First-principles data

| crystal | symmetry | case | functional | result |
|---|---|---|---|---|
| Cu | - | - | DFT-PBE | N(E) within ~0.2 eV of E_F 0.298 states/eV per atom; ⟨v_F⟩ 10.90 10⁵ m/s |
| IrRhCu6 | P-6m2 | under 8 GPa pressure | DFT (LDA) | N(E) within ~0.2 eV of E_F 0.874 states/eV per atom |
| MoTaCSi | R3m | - | revTPSS | N(E) within ~0.2 eV of E_F 0.786 states/eV per atom; ⟨v_F⟩ 3.778 10⁵ m/s |
| NbZr2O6 | P-3m1 | (11-20) biaxial strain, ε = -1% | DFT-PBE | N(E) within ~0.2 eV of E_F 0.656 states/eV per atom; strain energy 2.605 meV/atom; average of the two in-plane principal stresses (tension taken as positive) -3.708 GPa |
| TiVZn6 | P4/mmm | +0.5% uniaxial deformation along [110] | DFT-PBE | N(E) within ~0.2 eV of E_F 0.671 states/eV per atom; strain energy 0.144 meV/atom; longitudinal stress in uniaxial tension (+) or compression (−) 0.678 GPa |
| Hg2PBr | R3m | in the unit cell of Hg2PCl | DFT-PBEsol | N(E) within ~0.2 eV of E_F 0.129 states/eV per atom |
| Cu2TlSe2 | I4/mmm | (100) biaxial strain, ε = +1.2% | LDA (VWN) | N(E) within ~0.2 eV of E_F 0.443 states/eV per atom |
| Si3C2Ge | P3m1 | - | rSCAN | N(E) within ~0.2 eV of E_F 0.158 states/eV per atom |